beta-mercury(II) sulfide, neutral Hg-site vacancy (VHg), Hg-rich limit; r²SCAN+rVV10; unrelaxed formation energy 2.85 eV